When PbCd4S3Te2 [I4/mmm] is calculated with DFT-HSE06, the DOS near EF (about ±0.2 eV) is 0.076 states/eV per atom.
We ran DFT-r2SCAN on Na2AgCl [Cmcm] and found that its DOS near EF (about ±0.2 eV) is 0.141 states/eV per atom.